Calculated properties

We ran DFT-r2SCAN on a (010) slab of calcium silver antimonide CaAgSb in Pnma, #62 (6.8 Å film) and found that its calculated electronic band gap is 0.67 eV.

When a (110) slab of iridium cobalt germanide IrCoGe2 in Fm-3m, #225 (6.3 Å film) is calculated with DFT (LDA), the net magnetization is 0.04 μB per atom.

When Hf7C2N5 in I4/mmm, #139 is calculated with DFT-r2SCAN, the mean density of states in a window of roughly ±0.4 eV centred on EF is 0.237 states/eV per atom.

When PtCo3Al4 intermetallic in Im-3m, #229 is calculated with DFT-r2SCAN, the average volume per atom is 12.3 Å^3/atom.